Computed values

[r²SCAN-D4//ωB97X-D3(BJ) (ωB97X-V for some structures)] gas-phase reaction MoOF4 + Si(CH3)(OSiH3)3 → MoO(CH3)F3 + SiF(OSiH3)3, second reactant: a molecular model of a methyl; surface modeled: a low-k organosilicate (remark: not checked against measurements; another of the model's groups binds in the highest saddle, which may lie too low): activation enthalpy at 298 K relative to the separated reactants on the singlet surface = 145.7 kJ/mol